{"compound": "tetragonal Ta8V2O7", "space_group": "I4/mmm", "method": "DFT (PBE)", "E_form [eV atom⁻¹]": -1.64}
{"compound": "TaW3Si8", "space_group": "P4/mmm", "method": "DFT (r2SCAN)", "E_form [eV atom⁻¹]": -0.32}
{"compound": "monoclinic Be5In2S8", "space_group": "P2/m", "method": "DFT (r2SCAN)", "E_form [eV atom⁻¹]": -1.00}
{"compound": "ScZrN2", "space_group": "R-3m", "method": "DFT (r2SCAN)", "E_form [eV atom⁻¹]": -2.10}
{"compound": "KAg5Nb2O8", "space_group": "P-4", "method": "DFT (r2SCAN)", "E_form [eV atom⁻¹]": -1.45}
{"compound": "monoclinic CdB2O4", "space_group": "P21/c", "method": "DFT (r2SCAN)", "E_form [eV atom⁻¹]": -2.22}
{"compound": "rhombohedral Li3Pr2Mg5Bi6", "space_group": "R3m", "method": "DFT (r2SCAN)", "E_form [eV atom⁻¹]": -0.55}
{"compound": "Ba2PbTeO6", "space_group": "R-3", "method": "DFT (r2SCAN)", "E_form [eV atom⁻¹]": -2.11}
{"compound": "orthorhombic TlAuHfSe3", "space_group": "Cmcm", "method": "DFT (r2SCAN)", "E_form [eV atom⁻¹]": -0.86}
{"compound": "Mn4Al3Si5", "space_group": "P4mm", "method": "DFT (PBEsol)", "E_form [eV atom⁻¹]": -0.44}
{"compound": "hexagonal Zr2Os3Si", "space_group": "P63/mmc", "system": "no spin", "method": "DFT (PBE)", "E_form [eV atom⁻¹]": -0.50}
{"compound": "NaCl-type LaO", "method": "r²SCAN+rVV10", "E_form [eV atom⁻¹]": -3.13}
{"compound": "tetragonal SrIr2PtIn4", "space_group": "P4/mmm", "method": "DFT (r2SCAN)", "E_form [eV atom⁻¹]": -0.48}
{"compound": "monoclinic SrHf(BO3)2", "space_group": "P21/m", "method": "DFT (r2SCAN)", "E_form [eV atom⁻¹]": -3.15}
{"compound": "CsCoF4", "space_group": "P4/nmm", "method": "r²SCAN+U", "E_form [eV atom⁻¹]": -2.54}
{"compound": "BiMnSe2I", "space_group": "C2/m", "method": "r²SCAN+rVV10", "E_form [eV atom⁻¹]": -0.66}
{"compound": "monoclinic NaNi2InF8", "space_group": "C2/m", "method": "r²SCAN+U", "E_form [eV atom⁻¹]": -2.54}
{"compound": "NbMoO3Cl5", "space_group": "Cm", "method": "r²SCAN+rVV10", "E_form [eV atom⁻¹]": -1.77}
{"compound": "cubic Ho2MgO4", "space_group": "Fd-3m", "method": "DFT (r2SCAN)", "E_form [eV atom⁻¹]": -3.48}
{"compound": "monoclinic Na2Fe3O6", "space_group": "C2/m", "method": "r²SCAN+U+rVV10", "E_form [eV atom⁻¹]": -1.65}
{"compound": "triclinic ordered K2SbBr1.5Cl4.5", "space_group": "P-1", "method": "HSEsol", "E_form [eV atom⁻¹]": -1.36}
{"compound": "monoclinic Rb2TlLuF6", "space_group": "P21", "method": "hybrid DFT (HSE06)", "E_form [eV atom⁻¹]": -3.20}
{"compound": "triclinic CuScW2O8", "space_group": "P-1", "method": "DFT (r2SCAN)", "E_form [eV atom⁻¹]": -2.41}
{"compound": "Ti4CdZn", "space_group": "P4/mmm", "method": "DFT (PBE)", "E_form [eV atom⁻¹]": -0.12}
{"compound": "Cs4FeS5", "space_group": "Cmmm", "method": "r²SCAN+rVV10", "E_form [eV atom⁻¹]": -1.07}
{"compound": "Mn2OS", "space_group": "I-42d", "method": "DFT (PBE)", "E_form [eV atom⁻¹]": -1.00}
{"compound": "monoclinic K2FeO4", "space_group": "C2/m", "method": "DFT (r2SCAN)", "E_form [eV atom⁻¹]": -1.54, "measured": "K2FeO4 (Pnma): formation enthalpy = -1027 kJ/mol"}
{"compound": "orthorhombic CaNiMn2O6", "space_group": "Cmmm", "method": "r²SCAN+U", "E_form [eV atom⁻¹]": -2.00}
{"compound": "hexagonal Ba3Cu2ZnAs3", "space_group": "P-62m", "method": "DFT (PBE)", "E_form [eV atom⁻¹]": -0.76}
{"compound": "SrThTe2", "space_group": "P63/mmc", "method": "HSEsol", "E_form [eV atom⁻¹]": -1.57}
{"compound": "orthorhombic Li2MnO2", "space_group": "Immm", "method": "DFT (PBE)", "E_form [eV atom⁻¹]": -1.72}
{"compound": "orthorhombic ordered In1.5Al0.5F3", "space_group": "Immm", "method": "DFT (r2SCAN)", "E_form [eV atom⁻¹]": -2.59}